Ge4SeS3 (P-1, no. 2), fluorine interstitial, an ordered alloy / r2SCAN+rVV10 with HSE06 band edges (remark: a lower state may be missing) / zero-phonon line for electron capture in charge state 0: 0.92 eV / Franck-Condon shift dFC for capture of an electron by a center of charge 0: 0.50 eV
transition state of the gas-phase oxidative addition Ru(cymene) + H2S → RuH(cymene)(SH), singlet path; cymene: p-cymene / ωB97X-D3(BJ) (remark: spin-contaminated) / imaginary-mode wavenumber (magnitude): 549 1/cm / net charge of the first reactant fragment from Hirshfeld population analysis: -0.07 e / absolute value of the total spin population summed over the first reactant's atoms: 0.06
surface reaction SiHCl3* → SiHCl2* + Cl* on silicon-terminated tetragonal MoSi2(112) precovered with 4.0 PF3/nm², 1.24 nm² cell / harmonic transition-state theory on rev-vdW-DF2 (remark: this method missed its lab check on clean surfaces' barriers; the layer has a lower arrangement that the search missed; the search may have missed a lower arrangement of the layer; any barrier to entering the layer is left out; only an estimate, as no saddle converged) / log10 of the reactive sticking coefficient at 300 °C, neglecting site blocking by the layer: -6.8
monoclinic (P21/c) Hf0.5Zr0.5O2 with Sc on 12.5% of the cation sites and W on 6.25% of the cation sites, stress-free, one quasi-random Hf13Zr13Sc4W2O64 cell / LDA (remark: not checked against measurements) / min(apc, bpc, cpc): 5.046 Å / pseudocubic lattice parameter bpc, with apc ≤ bpc ≤ cpc: 5.142 Å / largest pseudocubic lattice parameter: 5.199 Å